cleavage of the Si–Cl bond in the Si(SiH3)3–Cl cluster model of halogen-etched silicon by HF2⁻ in aqueous solution, 4 further explicit waters, etchant at 1 mol/L, associative path by B3LYP-D4/C-PCM (remark: this method missed its lab check; rough, as its top isn't a saddle) → Gibbs energy rise at 25 °C (between the two points that set ωB97M-V's barrier) 34.8 kJ/mol
zinc-blende Si0.5Ge0.5, B_Ge-F_i complex, an ordered alloy, charge -1, spin 1/2, about Cs symmetry by PBEsol on HSE06 geometries (remark: this charge is never the stable one; probably depends on the cell's size) → net spin on all the B atoms 0.00 electrons, net spin on all the F atoms 0.03 electrons, net spin on all the Ge atoms 0.53 electrons, net spin on all the Si atoms 0.44 electrons
elementary step Si3H8* → SiH3SiH2SiH2* + H* on CoSi(100) (Co/Si termination, CH2CHCH2 precoverage 3.4 nm⁻²), 1.17 nm² cell by harmonic transition-state theory on rev-vdW-DF2 (remark: this method missed its lab check on clean surfaces' barriers; the layer rearranges into a higher form than its reference, and a lower one may exist; it may split as it lands) → log10 of the forward rate constant in s⁻¹ (200 °C) 11.6, log10 of the forward rate constant in s⁻¹ (300 °C) 11.6, log10 of the forward rate constant in s⁻¹ (400 °C) 11.7
V_N + H near the HfO2/GaN(0001) interface, 1.5 Å into the GaN from interface 1, the Ga face, (0001), of GaN against HfO2 by HISS (remark: one site in one model; the defect moves or rebonds away from this site; includes a wider rearrangement of the stack; not checked against measurements) → binding energy (positive if bound) relative to a free H atom (charge +1 before and after) 0.46 eV
bare Pd(111), adsorbed product of the step MoCl5 → MoCl4* + Cl*, coverage 0.95 per nm² by r²SCAN on r²SCAN+rVV10 geometries (remark: may be in another magnetic state; the product may have lower forms) → work function with the adsorbate 5.45 eV
amorphous In-Ga-Zn oxide (In:Ga:Zn = 2:1:2), H atom (neighbours In at 1.90 Å (which has 5 O); nearest O at 2.28 and 2.56 Å; H at 1.264 Å) at two interstitial H from a split H2 (charge 0; as one H on metal and a hydroxyl; the metals nearest to either H are In at 1.9 Å, Zn at 2.4 Å, Zn at 2.4 Å, Zn at 2.5 Å and Zn at 2.5 Å) by r2SCAN (remark: such values missed their lab check, which had only other elements; a learned potential made the glass) → quadrupole coupling C_Q of ²H 0.036 MHz, field-gradient asymmetry η 0.73
short-circuited TiN(111)/Pca2_1-Hf0.5Zr0.5O2(001)/TiN(111) heterostructure with each electrode terminated by its N plane, 8 cation planes thick, ordered alloy, rock-salt TiN strained to fit the film, abrupt single-domain model, polarization counted from cubic fluorite, with 1/2 O added for each outermost cation at its top interface, polarized toward the top interface by r²SCAN+rVV10 (remark: not checked against measurements; an electrode reconstructed; an electrode reconstructed in the reference capacitor) → shift of the top interface's electron barrier from the stoichiometric interface's -1.58 eV
AlAs:C (F-43m, N_C = 3.4×10²⁰ cm⁻³, 1.56% of Al sites), periodic array of neutral dopants, at the undoped r2SCAN lattice, no spin-orbit coupling by TASK on r²SCAN geometries (remark: not checked against measurements) → computed mean energy of the minority-spin C s level in the gap (above the valence band edge) 1.76 eV, computed bottom of the minority-spin C s level in the gap (above the valence band edge) 1.50 eV, computed top of the minority-spin C s level in the gap (above the valence band edge) 1.83 eV, filling of the minority-spin C s level in the gap 4 %, share on C of the minority-spin C s level in the gap 25 %